First-principles data

Crystal; Space group; Method; Direction-averaged hole mass mh (harmonic mean) [mₑ]
B3PAsSb; Cm; PBE+D3(BJ); 0.257